Simulation summary

At the r2SCAN+rVV10 level, the removal of one surface atom as SiF4(g) on 2×1-reconstructed Si0.5Ge0.5(100) surface, one H on each dimer atom, after it has adsorbed 3.3 HF per nm² (1.23 nm² cell) (remark: not checked against measurements; a rebuilt layer, which a real surface needn't reach; an upper bound; one random arrangement of the alloy) shows a ΔE_removal at the most favorable site found, with any ligands drawn from the surface of 1.69 eV.

At the rev-vdW-DF2//r2SCAN+rVV10 level, the removal of one surface atom as SiBr4(g) on Br-exchanged Si(100)-(2×1):H (one H per dimer atom) with 6.8 H per nm² converted to Br (1.18 nm² cell) (remark: not checked against measurements; an upper bound) shows a ΔE_removal at the most favorable site found, with any ligands drawn from the surface of 5.65 eV.

According to rev-vdW-DF2//r2SCAN+rVV10, the removal of one surface atom as GeCl2(g) on Ge(100)-p(2×2) + 4.7 Cl/nm², adsorbed on the bare buckled-dimer surface (1.28 nm² cell) (remark: not checked against measurements; an upper bound) has a ΔE_removal at the most favorable site found, with any ligands drawn from the surface of 2.66 eV.

At the rev-vdW-DF2//r2SCAN+rVV10 level, the removal of one surface atom as Cu(g) on S/Cu(110) with 11.2 S atoms nm⁻² adsorbed on the originally clean surface (0.72 nm² cell) (remark: not checked against measurements; a rebuilt layer, which a real surface needn't reach; an upper bound) shows a ΔE_removal at the most favorable site found, with any ligands drawn from the surface of 3.83 eV.

According to HSE06//r2SCAN+rVV10, the removal of one surface atom as H2O(g) on F-containing amorphous SiO2 (restructured, HF uptake of 1.4 molecules nm⁻²) (1.45 nm² cell) (remark: not checked against measurements; a rebuilt layer, which a real surface needn't reach; an upper bound; one patch of a glass that a learned potential made) has a ΔE_removal at the most favorable site found, with any ligands drawn from the surface of 5.88 eV.

According to rev-vdW-DF2//r2SCAN+rVV10, the removal of one surface atom as H2O(g) on initially clean m-HfO2(001) with 2.8 HBr/nm² adsorbed (rearranged structure) (1.05 nm² cell) (remark: not checked against measurements; an upper bound) has a ΔE_removal at the most favorable site found, with any ligands drawn from the surface of 1.70 eV.

According to RPBE//r2SCAN+rVV10, the removal of one surface atom as H2O(g) on rearranged form of amorphous Al2O3 with F, after adsorbing 7.2 HF per nm² (1.11 nm² cell) (remark: not checked against measurements; a rebuilt layer, which a real surface needn't reach; an upper bound; one patch of a glass that a learned potential made) has a ΔE_removal at the most favorable site found, with any ligands drawn from the surface of 0.81 eV.